* LiAuH2S2 [Pm]: GGA-PBEsol average volume per atom 15.4 Å³ per atom
* CdK$_{2}$Ge [Cmcm], P = 2 GPa: r2SCAN meta-GGA (remark: doubtful: the gap is so narrow that the bands may be crossed or inverted) computed band gap E$_{g}$ 0.14 eV